First-principles data

free-standing (011) slab of polar orthorhombic (Pca21) ZrO₂ with 8 cation layers, polar axis c, with 1 × (O²⁻ added on the positive face and O²⁻ taken off on the negative face) per 38 Å² cell by r²SCAN+rVV10 (remark: not checked against measurements; it may have no barrier to the lower form; only metastable) => bulk-referenced out-of-plane strain between cation planes 1 and 2 (labeled from the face with positive bound polarization charge) 4.2 %, bulk-referenced out-of-plane strain between cation planes 2 and 3 (labeled from the face with positive bound polarization charge) -5.1 %, bulk-referenced out-of-plane strain between cation planes 3 and 4 (labeled from the face with positive bound polarization charge) -4.7 %, bulk-referenced out-of-plane strain between cation planes 4 and 5 (labeled from the face with positive bound polarization charge) -3.8 %, bulk-referenced out-of-plane strain between cation planes 5 and 6 (labeled from the face with positive bound polarization charge) 1.0 %, bulk-referenced out-of-plane strain between cation planes 6 and 7 (labeled from the face with positive bound polarization charge) 0.4 %